trigonal CaYNi<sub>2</sub>P<sub>2</sub> (space group No. 164) by r2SCAN => reflectance dip wavelength 390 nm, reflectance at the dip 23 %
tetragonal LaPd<sub>4</sub>Au<sub>2</sub> (space group No. 139) by r2SCAN => DOS at the Fermi level (SOC included) 0.39 per eV per atom
rhombohedral BiAsSe<sub>3</sub> (space group No. 160) by r2SCAN+rVV10 => energy separation between the two highest valence bands 0.35 eV
monoclinic Ba<sub>2</sub>DyPaS<sub>6</sub> (space group No. 14) by r2SCAN+rVV10 => energy separation between the two highest valence bands 0.00 eV
tetragonal Ni<sub>6</sub>Zn<sub>2</sub>CN (space group No. 123) by r2SCAN (remark: metallic, and in good metals electrons carry most of the heat) => B/G 3.13, longitudinal elastic wave velocity (v<sub>l</sub>) 6.13 km s⁻¹, transverse wave speed c<sub>T</sub> 2.90 km s⁻¹, Debye-averaged speed of sound 3.27 km s⁻¹, Debye temperature θ<sub>D</sub> 446 K, minimal lattice thermal conductivity (k<sub>min</sub>) 1.4 W/m·K
rhombohedral GdScO<sub>3</sub> (space group No. 148) by r2SCAN => magnitude of the Sc quadrupole coupling constant 8.30 MHz, maximum scandium nuclear quadrupole resonance (NQR) frequency 1.78 MHz, principal EFG component V<sub>zz</sub> at the O site 0.84 ×10²¹ V/m², oxygen electric field gradient (EFG) asymmetry parameter 0.98, magnitude of the O quadrupole coupling constant 0.519 MHz, maximum oxygen nuclear quadrupole resonance (NQR) frequency 0.138 MHz
orthorhombic CaNi<sub>2</sub>In<sub>3</sub> (space group No. 63) by r2SCAN => spectral width of the hyperbolic regime 0.00 eV, average interband ε₂ between 800 and 2500 nm 32
rhombohedral LaMg<sub>2</sub>Al<sub>9</sub> (space group No. 166) by r2SCAN => real permittivity ε′ at 633 nm -23, Im(ε) at 633 nm 29
orthorhombic NbV<sub>5</sub>Mo<sub>6</sub> (space group No. 71) by r2SCAN => volume per atom 14.7 A^3/atom
orthorhombic Sr<sub>2</sub>InAlTe<sub>5</sub> (space group No. 36) by r2SCAN+rVV10 => occupation n_5s per In atom 1.1, occupied In 5s band center relative to the valence band maximum -5.59 eV, occupation n_5p per In atom 1.7, occupation n_3p per Al atom 1.8, occupation n_5s per Te atom 1.8, occupied Te 5s band center relative to the valence band maximum -10.44 eV
orthorhombic LaPt<sub>4</sub>Al (space group No. 65) by r2SCAN => elastic modulus c<sub>11</sub> 239 GPa, elastic modulus c<sub>12</sub> 118 GPa, elastic modulus c<sub>13</sub> 136 GPa, elastic modulus c<sub>22</sub> 259 GPa, elastic modulus c<sub>23</sub> 125 GPa, elastic modulus c<sub>33</sub> 311 GPa
rhombohedral SrMg<sub>2</sub>Zn<sub>9</sub> (space group No. 166) by r2SCAN => electronic DOS at the Fermi energy 0.29 per eV per atom
tetragonal CoNi<sub>6</sub>Zn (space group No. 123) by r2SCAN => reflectance at 450 nm 64 %, reflectance at 550 nm 69 %, reflectance at 633 nm 69 %, reflectance at 650 nm 69 %
monoclinic C<sub>6</sub>H<sub>17</sub>Ag<sub>2</sub>N<sub>3</sub>O<sub>5</sub>S<sub>2</sub> (space group No. 4) by r2SCAN+rVV10 => occupation n_4d per Ag atom 9.9, occupied Ag 4d band center relative to the valence band maximum -3.19 eV, occupation n_2p per C atom 2.4, occupied C 2p band center relative to the valence band maximum -6.52 eV, occupation n_2p per O atom 4.8, occupied O 2p band center relative to the valence band maximum -4.42 eV
NbMoS3 (space group P21/m) by r2SCAN => abs. cross section per particle volume (small sphere in water, 400–700 nm) 10 μm²/μm³, abs. cross section per particle volume (small sphere in water, 700–1350 nm) 6.1 μm²/μm³
titanite-type CaAlSiO<sub>4</sub>F by GW (G₀W₀@r2SCAN) => computed energy gap 8.85 eV
rhombohedral Nb<sub>4</sub>MoS<sub>10</sub> (space group No. 160) by r2SCAN+rVV10 (remark: metallic, and in good metals electrons carry most of the heat) => B/G 1.78, longitudinal elastic wave velocity (v<sub>l</sub>) 4.55 km s⁻¹, transverse wave speed c<sub>T</sub> 2.58 km s⁻¹, Debye-averaged speed of sound 2.87 km s⁻¹, Debye temperature θ<sub>D</sub> 318 K, minimal lattice thermal conductivity (k<sub>min</sub>) 0.75 W/m·K
triclinic C<sub>15</sub>H<sub>15</sub>N<sub>3</sub>O<sub>5</sub>S (space group No. 2) by HSE06 => computed smallest direct gap 4.76 eV, computed E<sub>g</sub>^SOC 4.72 eV
trigonal KBiCdBr<sub>6</sub> (space group No. 163) by r2SCAN+rVV10 => computed minimum direct band gap with spin-orbit coupling 2.91 eV
monoclinic K<sub>3</sub>Bi<sub>2</sub>ScSe<sub>6</sub> (space group No. 12) by r2SCAN+rVV10 => mean atoms-in-molecules (AIM) charge on K 0.79 e, mean atoms-in-molecules (AIM) charge on Bi 1.20 e, mean atoms-in-molecules (AIM) charge on Sc 1.83 e, mean atoms-in-molecules (AIM) charge on Se -1.10 e
hexagonal NdAgPb (space group No. 186) by r2SCAN => DOS at the Fermi level (SOC included) 0.13 per eV per atom
tetragonal CaPd<sub>2</sub>Al<sub>4</sub> (space group No. 136) by r2SCAN => shortest Pd–Al bond length 2.55 Å, shortest Ca–Pd bond length 3.01 Å
K2TlMoF6 (space group P21/c) by r2SCAN+U => depth of the other spin channel's band edge below the valence band maximum 1.74 eV, opposite-spin conduction band edge above the CBM 0.13 eV
CoSbTe (space group P2/m) by r2SCAN => E<sub>form</sub> -0.14 eV/atom